Computed values

Crystal & Space group & Theory & Result \\
\hline
Ba4CaZr5O15 & Cmmm & DFT (r2SCAN) & hole effective mass along the c axis 1.6 m0; hole mass along the a-axis 3.7 m0; effective hole mass parallel to b 4.4 m0 \\
Ac$_2$MgH$_8$ & Imm2, No. 44 & DFT (r2SCAN) & distance to the convex hull 32 meV/atom; E$_{coh}$ 3.03 eV atom⁻¹; theoretical density 6.12 g/cm3; formation energy with SOC -0.530 eV atom⁻¹ \\
Ba2NiPt & R3m & r2SCAN+rVV10 & ρλ figure of merit along the worst transport axis 39.8 ×10⁻¹⁶ Ω m²; degree of transport spin polarisation -31 % \\
MgZn2-type ErTc$_2$ & - & DFT (r2SCAN) & imaginary part of the interband dielectric function at 3 eV 18; imaginary part of the interband dielectric function at 5 eV 8.2 \\
MnCrGeO$_6$ & P4$_2$nm, No. 102 & r2SCAN+U & formation energy -1.92 eV atom⁻¹ \\
Co(C4H6N8)(N3)2 & P-1 & r2SCAN+rVV10 & conduction-band effective mass at 6° from the a axis 19 m0 \\
Mg2VSbO6 & R3 & DFT (r2SCAN) & electron effective mass m* 9.40 m0 \\
In$_5$AtBr$_4$ & C2/m, No. 12 & r2SCAN+rVV10 & m$_h$ at 10° to [100] 0.18 m0; effective hole mass parallel to b 0.25 m0; hole eff. mass (10° from ab-plane normal) 3.2 m0 \\
BaAl2Si3O4N4 & Cmc21 & DFT (r2SCAN) & dE_g/dP 26.0 meV/GPa; theoretical volume deformation potential of the band gap a$_V$ -3.56 eV; theoretical V(∂E$_g$^dir/∂V) -3.49 eV; bulk modulus 137 GPa \\
YPd$_2$Zn & P6$_3$/mmc, No. 194 & DFT (r2SCAN) & real permittivity ε′ at 633 nm -4.6; imaginary part of the relative permittivity at 633 nm 8.9 \\
KTaVO$_5$ & C2/c, No. 15 & hybrid DFT (HSE06) & largest unsigned sphere-projected magnetic moment among vanadium sites 0.73 Bohr magnetons \\
WMoTeSe$_3$ & P-6m2, No. 187 & r2SCAN+SOC & magnitude of the valence-band spin splitting 61 meV; valence-band spin-splitting coefficient α 0.80 eV Å; conduction band spin-splitting energy 20 meV \\